Calculated properties

Crystal & Space group & Case & Functional & Result \\
\hline
CF2OS & P21/c & - & r²SCAN+D3(BJ) & electron band mass 3.28 mₑ \\
Pd$_6$NiBi & P4/mmm & +1% [001] uniaxial strain & MS-B86bl & DOS within ~0.2 eV of E$_F$ 1.144 states/eV per atom; near-E$_F$ spin polarization -34.94 %; maximum atom-resolved spin moment 1.137 Bohr magnetons \\